DFT results

When the gold indium sulfide AuIn4S3 (Pmmn) is calculated with r2SCAN+rVV10, the volume is 24.2 Å^3/atom.

When CoAl6Si2 (P-62m) is calculated with DFT (r2SCAN), the volume is 15.1 Å^3/atom.

We ran r2SCAN+rVV10 on ordered RbTe0.5S1.5 (P21/c) and found that its volume is 34.9 Å^3/atom.

We ran DFT (r2SCAN) on Pd2ZnSi (Cmcm) and found that its volume is 14.2 Å^3/atom.